Simulation summary

KTlF4 (space group P31); r2SCAN meta-GGA; conduction-band effective mass parallel to the ab plane 0.59 m_e; effective mass of electrons along the crystallographic c axis 0.58 m_e
K2CaP2O7 (space group P21/c); r2SCAN meta-GGA; electron m* at 4° relative to the a–b plane normal 0.52 m_e; electron effective mass along b 0.56 m_e; effective electron mass at 4° to the a direction 0.58 m_e
C4H9N7 (space group #11); r²SCAN+rVV10; effective electron mass at 2° to the a direction 1.3 m_e; electron m* at 2° relative to the a–b plane normal 6.6 m_e; electron effective mass along b 7.2 m_e
AgB2O6P (space group #15); r²SCAN+rVV10; electron m* at 7° relative to the a–b plane normal 0.72 m_e; electron effective mass along b 0.95 m_e; effective electron mass at 7° to the a direction 1.3 m_e
C14H10MnN6O4 (space group #9); r²SCAN+rVV10; effective electron mass at 2° to the a direction 7.3 m_e; electron effective mass along b 8.6 m_e; electron m* at 2° relative to the a–b plane normal 25 m_e
As2Ge3P (space group #12); r²SCAN+rVV10; electron m* at 14° relative to the a–b plane normal 0.30 m_e; electron effective mass along b 0.37 m_e; effective electron mass at 14° to the a direction 0.68 m_e
As2Mg2Ra (space group #164); r²SCAN+rVV10; conduction-band effective mass parallel to the ab plane 0.30 m_e; effective mass of electrons along the crystallographic c axis 1.3 m_e
Na3VBr6 (space group C2); r²SCAN+U+rVV10; electron effective mass at 8° from [10−1] 6.0 m_e; electron effective mass along b 8.3 m_e; electron effective mass at 6° from [101] 10 m_e
Ba6N3HBr2 (space group P-3m1); r²SCAN+rVV10; conduction-band effective mass parallel to the ab plane 0.63 m_e; effective mass of electrons along the crystallographic c axis 0.85 m_e
Rb6BrCl5 (space group C2/m); r²SCAN+rVV10; electron m* at 13° relative to the a–b plane normal 0.43 m_e; me* perpendicular to that axis 0.42 m_e
CsHgLaTe3 (space group #63); r²SCAN+rVV10; me* along a 0.21 m_e; effective mass of electrons along the crystallographic c axis 0.30 m_e; electron effective mass along b 0.52 m_e
Na3CrRh2Se6 (space group C2/m); r2SCAN meta-GGA; effective electron mass at 6° to the a direction 0.44 m_e; electron effective mass along b 0.54 m_e; electron m* at 6° relative to the a–b plane normal 0.80 m_e